| Compound | Case | Theory | Remark | Result |
|---|---|---|---|---|
| clean (110) facet of Cu | reaction MoCl5 → MoCl4* + Cl* at a full inhibitor layer of (dimethylamino)trimethylsilane (bound by SiMe3(NMe2) → SiC5H14N* + ½ H2; 1.9 per nm²), 1.08 nm² periodic slab model | rev-vdW-DF2//r2SCAN+rVV10 | not checked against measurements; an unconfirmed saddle; the inhibitors move aside, over an unknown barrier | E_TS relative to the separated reactants -2.36 eV; activation energy from the adsorbed state 0.32 eV; shift of the transition-state energy by the inhibitor, inhibited less uninhibited surface, each at its best site 1.26 eV |
| bare TiN(100) | reaction [C2H5O]* + MoF6 → F* + [C2H5O]MoF5 at a full inhibitor layer of ethanol (bound by EtOH → C2H5O* + ½ H2; 6.7 per nm²), 1.78 nm² cell | optB88-vdW//r2SCAN+rVV10 | not checked against measurements; from a constrained structure, not a true saddle; the top may be a constrained point on the way into the layer | E_TS relative to the separated reactants -0.09 eV |
| bare Ru(0001) | reaction Hf(NMe2)4 → Hf(NMe2)3* + NMe2* (Hf(NMe2)4 = tetrakis(dimethylamido)hafnium) at a full inhibitor layer of (dimethylamino)dimethyl(octyl)silane (bound by SiMe2(nOct)(NMe2) → SiC12H28N* + ½ H2; 1.9 per nm²), less one molecule per cell,, 1.57 nm² cell | optB88-vdW//r2SCAN+rVV10 | not checked against measurements; the reference layer relaxed to a lower form | E_TS relative to the separated reactants 0.61 eV; activation energy from the adsorbed state 1.89 eV; shift of the transition-state energy by the inhibitor, inhibited less uninhibited surface, each at its best site 3.17 eV; reaction energy from the separated reactants to the adsorbed products 0.25 eV |
| clean (110) facet of W | reaction Hf(MeCp)2Me(OMe) → Hf(MeCp)2(OMe)* + Me* (Hf(MeCp)2Me(OMe) = methoxo(methyl)bis(methylcyclopentadienyl)hafnium) at a full inhibitor layer of aniline (bound by aniline → C6H6N* + ½ H2; 2.7 per nm²), less one molecule per cell,, 1.48 nm² periodic slab model | rev-vdW-DF2//r2SCAN+rVV10 | not checked against measurements; a lower path may exist; an unconfirmed saddle | E_TS relative to the separated reactants -0.02 eV; activation energy from the adsorbed state 0.99 eV; shift of the transition-state energy by the inhibitor, inhibited less uninhibited surface, each at its best site 2.52 eV |
| a-HfO2 with a surface OH coverage of 6.7 per nm² | reaction [C5H7O2]* + MoCl5 → Cl* + [C5H7O2]MoCl4* at a full inhibitor layer of acetylacetone (enol) (bound by Hacac + OH* → C5H7O2* + H2O; 3.3 per nm²), 1.19 nm² periodic slab model | HSE06-D3(BJ)//r2SCAN+rVV10 | not checked against measurements; its electronic state is in doubt; one patch of a glass that a learned potential made | E_TS relative to the separated reactants 0.63 eV; reaction energy from the separated reactants to the adsorbed products -0.13 eV |
| GaN(0001) fully covered by OH and H2O in a 3:1 ratio, one per top Ga site | reaction O-H* + MoO2Cl2 → O-MoO2Cl* + HCl, 1.05 nm² periodic slab model | ωB97M-V//r2SCAN+rVV10 | r2SCAN+rVV10 missed its lab check on barriers; a lower path may exist; other bonds change too; the polar slab has an unscreened field; the slab has a lower form | E_TS relative to the separated reactants -0.22 eV |
| a-SiO2 with a surface OH coverage of 4.1 per nm² | reaction Mo(CO)6 → Mo(CO)5* + CO at a full inhibitor layer of octylphosphonic acid (bound by OctPO3H2 + OH* → PC8H18O3* + H2O; 4.1 per nm²), less one molecule per cell,, 1.45 nm² periodic slab model | rev-vdW-DF2//r2SCAN+rVV10 | not checked against measurements; an unconfirmed saddle; one patch of a glass that a learned potential made; the reference layer relaxed to a lower form; the slab has a lower form | E_TS relative to the separated reactants 1.68 eV; activation energy from the adsorbed state 2.11 eV; shift of the transition-state energy by the inhibitor, inhibited less uninhibited surface, each at its best site 1.16 eV |
| a-Si3N4 (F: 4.3 nm⁻², NH: 4.3 nm⁻²) | reaction Ru(PhEt)(Et-chd) → Ru(PhEt)* + Et-chd (Ru(PhEt)(Et-chd) = (1-ethyl-1,4-cyclohexadiene)(ethylbenzene)ruthenium), 1.16 nm² periodic slab model | HSE06-D3(BJ)//r2SCAN+rVV10 | r2SCAN+rVV10 missed its lab check on barriers; a higher saddle may lie on the way; a lower path may exist; an approximate top, which may be no true saddle; its edge-sharing tetrahedra may be unusually reactive; one patch of a glass that a learned potential made; the slab has a lower form | E_TS relative to the separated reactants 0.93 eV |
| (2×1) oxygen-covered Mo(110) surface (½ ML in threefold sites) | reaction Ru(EtCp)2 → C14H17Ru* + H* (by C-H scission, on the surface's metal atoms; Ru(EtCp)2 = bis(ethylcyclopentadienyl)ruthenium) at a full inhibitor layer of butanethiol (bound by BuSH → C4H9S* + ½ H2; 5.0 per nm²), 1.82 nm² periodic slab model | rev-vdW-DF2//r2SCAN+rVV10 | not checked against measurements; a structure isn't fully relaxed; from a constrained structure, not a true saddle | E_TS relative to the separated reactants 3.50 eV; activation energy from the adsorbed state 4.21 eV; shift of the transition-state energy by the inhibitor, inhibited less uninhibited surface, each at its best site 3.73 eV |
| Si(100)-(2×1) with two H per dimer, one on each dimer atom | reaction MoOCl4 → MoOCl3* + Cl* (opening one of the surface's Si-Si bonds), 1.18 nm² periodic slab model | r2SCAN+rVV10 | this method missed its lab check on barriers; a higher saddle may lie on the way; a spin crossing wasn't calculated; an unconfirmed saddle; its electronic state is in doubt; the path was followed in a higher electronic state | E_TS relative to the separated reactants 0.21 eV |
| wurtzite CoO(0001) with 5.7 bridging OH per nm² (a model of native cobalt oxide) | reaction Ru(tmm)(CO)3 → Ru(tmm)(CO)2* + CO (Ru(tmm)(CO)3 = tricarbonyl(trimethylenemethane)ruthenium) at a full inhibitor layer of (dimethylamino)trimethylsilane (bound by SiMe3(NMe2) + H* → SiC3H9* + C2H7N; 2.8 per nm²), less one molecule per cell,, 1.40 nm² periodic slab model | r2SCAN+rVV10 | not checked against measurements | E_TS relative to the separated reactants 1.01 eV; activation energy from the adsorbed state 1.85 eV; shift of the transition-state energy by the inhibitor, inhibited less uninhibited surface, each at its best site 0.32 eV; reaction energy from the separated reactants to the adsorbed products 0.58 eV; overall energy change of reaction from isolated reactants to isolated products 0.50 eV |
| Ru(0001) surface covered by disordered RuO2 with 3.8 OH/nm² (Ru native-oxide model) | reaction Ru(EtCp)2 → C14H17Ru* + H* (by C-H scission; Ru(EtCp)2 = bis(ethylcyclopentadienyl)ruthenium) at a full inhibitor layer of bis(dimethylamino)dimethylsilane (bound by SiMe2(NMe2)2 + H* → SiC4H12N* + C2H7N; 1.9 per nm²), less one molecule per cell,, 1.57 nm² periodic slab model | rev-vdW-DF2//r2SCAN+rVV10 | not checked against measurements; an unconfirmed saddle; its electronic state is in doubt; one patch of a glass that a learned potential made | E_TS relative to the separated reactants 0.49 eV; activation energy from the adsorbed state 1.33 eV; shift of the transition-state energy by the inhibitor, inhibited less uninhibited surface, each at its best site 0.68 eV |
| a-Ta2O5 (4.7 OH/nm²) bearing O-Mo(PhEt)(PhEt·H)* formed by O-H* + Mo(PhEt)2 → O-Mo(PhEt)(PhEt·H)* | reaction Mo(PhEt)(PhEt·H)* + H2 → MoH(PhEt)* + PhEt·H2, 1.27 nm² periodic slab model | r2SCAN+rVV10 | not checked against measurements; a lower path may exist; a structure isn't fully relaxed; one patch of a glass that a learned potential made; the precursor's own reaction is doubtful; the reference surface isn't in its lowest form; the saddle may be that of another motion; the slab has a lower form; the surface rearranged as it relaxed | E_TS relative to the separated reactants 0.85 eV |
| bare cubic TaN(100), distorted | reaction Hf(NMe2)4 → C8H23HfN4* + H* (by C-H scission, on the surface's metal atoms; Hf(NMe2)4 = tetrakis(dimethylamido)hafnium) at a full inhibitor layer of 3-hexyne (bound by hexyne → C6H9* + ½ H2; 3.2 per nm²), less one molecule per cell,, 1.54 nm² cell | r2SCAN+rVV10 | not checked against measurements; an unconfirmed saddle; its electronic state is in doubt; the ideal slab's distortion is peculiar to this cell | E_TS relative to the separated reactants 0.13 eV; activation energy from the adsorbed state 1.24 eV; shift of the transition-state energy by the inhibitor, inhibited less uninhibited surface, each at its best site 3.55 eV |